DFT results

Calculations on an O atom (neighbours Ga at 1.86 Å (which has 4 O), Zn at 2.02 Å (4 O), Zn at 2.08 Å (4 O), Zn at 2.17 Å (4 O); 2.56 Å from the defect) at an O vacancy (charge +2; the missing O was bonded to 1 In and 2 Ga; nearest metals Ga at 2.4 Å, Zn at 2.7 Å, Ga at 2.7 Å, In at 2.8 Å and Zn at 2.8 Å) in a-InGaZnO4 (cooling rate 3 K/ps) with LAK ΔSCF on r2SCAN geometries (remark: not checked against measurements; a learned potential made the glass; without the cell's charged background, about 0.2 eV higher per unit of positive charge) yield an O 1s core-level shift (CLS) from the mean O binding energy in the pristine film of 0.53 eV.

Calculations on an O atom (in CH2O2; bonded to H and C; donating an H bond to O) of reacted HCOOH (turned into C2H5O2 (with CH3 from the slab, on Si)) on α-cristobalite SiO2(101) with 2.4 OSiMe3 and 2.4 OH per nm² (coverage 0.61 per nm²) with HSE06 ΔSCF on r2SCAN+rVV10 geometries (remark: not checked against measurements; one of several forms of this termination; other products may be lower) yield a XPS chemical shift of O 1s vs. O bonded to H and C in the free HCOOH molecule of -3.10 eV.